Simulation summary

With B3LYP-D4/C-PCM, we obtain for the first intermediate in the aqueous cleavage of the Ge-Ge bond of GeH2(OH)-GeH3 (a cluster model of germanium) by water (helped by NH3) (3 further explicit waters, etchant at 1 mol/L, associative path; at this point: adduct) a distance between the central Ge and the leaving Ge of 2.438 angstrom. Calculations on the intermediate in the aqueous cleavage of the Ge-Ge bond of GeH(GeH3)2-GeH3 (a cluster model of germanium) by NH2O⁻ (3 further explicit waters, etchant at 1 mol/L, direct path with no adduct; at this point: with the bond broken and a new group on the center) with B3LYP-D4/C-PCM yield a distance between the central Ge and the leaving Ge of 5.505 angstrom, a new Ge–O bond length of 1.869 angstrom and an entering group–reaction centre–leaving group bond angle of 48 degrees. With B3LYP-D4/C-PCM, we obtain for the intermediate in the aqueous cleavage of the Ge-Ge bond of GeH(OH)2-GeH3 (a cluster model of germanium) by F⁻ with NH4⁺ (3 further explicit waters, etchant at 1 mol/L, its parts already together, direct path with no adduct; at this point: with the bond broken and a new group on the center) a distance between the central Ge and the leaving Ge of 4.213 angstrom, a new Ge–F bond length of 1.778 angstrom and an entering group–reaction centre–leaving group bond angle of 147 degrees. With B3LYP-D4/C-PCM, we obtain for the transition state in the aqueous oxidation of the Ge-Ge bond of GeH2(GeH3)-GeH3 (a cluster model of germanium) by HO2⁻ (1 further explicit water, etchant at 1 mol/L, one-step oxidation; at this point: 2 Ge-O bonds form, Ge-Ge breaks and O-O breaks) a distance between the central Ge and the leaving Ge of 2.573 angstrom, a modulus of the imaginary frequency ω$_{i}$ of 474 cm-1, a r(Ge–O, forming) of 2.098 angstrom and an entering group–reaction centre–leaving group angle of 58 degrees. Calculations on the third transition state in the aqueous oxidation of the Ge-Ge bond of Ge(OH)2-Ge on an edge of a ten-atom cage cut from germanium and capped with H, as on a (100) face (a cluster model of germanium) by peracetic acid (3 further explicit waters, etchant at 1 mol/L, multistep oxidation; at this point: 2 Ge-O bonds form, Ge-Ge breaks and O-O breaks) with B3LYP-D4/C-PCM yield a distance between the central Ge and the leaving Ge of 2.562 angstrom, a modulus of the imaginary frequency ω$_{i}$ of 460 cm-1, a r(Ge–O, forming) of 3.246 angstrom and an entering group–reaction centre–leaving group angle of 93 degrees. With B3LYP-D4/C-PCM, we obtain for the third transition state in the aqueous cleavage of the Ge-Ge bond of Ge(OGeH3)2(GeH3)-GeH3 (a cluster model of germanium under its native oxide) by HF2⁻ (3 further explicit waters, etchant at 1 mol/L, direct path with no adduct; at this point: H transfer) a distance between the central Ge and the leaving Ge of 4.992 angstrom and a modulus of the imaginary frequency ω$_{i}$ of 805 cm-1. Calculations on the second intermediate in the aqueous cleavage of the Ge-Ge bond of Ge(GeH3)(OH)2-GeH3 (a cluster model of germanium) by F⁻ (1 further explicit water, etchant at 1 mol/L, associative path; at this point: with the bond broken and a new group on the center) with B3LYP-D4/C-PCM yield a distance between the central Ge and the leaving Ge of 4.003 angstrom, a new Ge–F bond length of 1.790 angstrom and an entering group–reaction centre–leaving group bond angle of 154 degrees. With B3LYP-D4/C-PCM, we obtain for the transition state in the aqueous oxidation of the Ge-Ge bond of Ge(GeH3)3-GeH3 (a cluster model of germanium) by H2O2 with F⁻ (3 further explicit waters, etchant at 1 mol/L, its parts already together, one-step oxidation; at this point: 2 Ge-O bonds form, Ge-Ge breaks, O-O breaks and H transfer) a distance between the central Ge and the leaving Ge of 2.543 angstrom, a modulus of the imaginary frequency ω$_{i}$ of 517 cm-1, a r(Ge–O, forming) of 2.545 angstrom and an entering group–reaction centre–leaving group angle of 51 degrees. With B3LYP-D4/C-PCM, we obtain for the third transition state in the aqueous oxidation of the Ge-Ge bond of GeH2(OH)-GeH3 (a cluster model of germanium) by H2O2 with HCl (3 further explicit waters, etchant at 1 mol/L, its parts already together, multistep oxidation; at this point: 2 Ge-O bonds form, Ge-Ge breaks and O-O breaks) a distance between the central Ge and the leaving Ge of 2.552 angstrom, a modulus of the imaginary frequency ω$_{i}$ of 518 cm-1, a r(Ge–O, forming) of 3.159 angstrom and an entering group–reaction centre–leaving group angle of 95 degrees. With B3LYP-D4/C-PCM, we obtain for the first transition state in the aqueous cleavage of the Ge-Ge bond of Ge(GeH3)(OH)F-GeH3 (a cluster model of germanium) by water (3 further explicit waters, in pure water, associative path; at this point: Ge-O forms and 2 H transfers) a distance between the central Ge and the leaving Ge of 2.441 angstrom, a modulus of the imaginary frequency ω$_{i}$ of 710 cm-1, a r(Ge–O, forming) of 1.987 angstrom and an entering group–reaction centre–leaving group angle of 93 degrees. Calculations on the second transition state in the aqueous oxidation of the Ge-Ge bond of Ge(GeH3)(OH)F-GeH3 (a cluster model of germanium) by HO2⁻ (3 further explicit waters, etchant at 1 mol/L, multistep oxidation; at this point: Ge-O forms, Ge-Ge breaks and O-O breaks) with B3LYP-D4/C-PCM yield a distance between the central Ge and the leaving Ge of 2.609 angstrom and a modulus of the imaginary frequency ω$_{i}$ of 499 cm-1.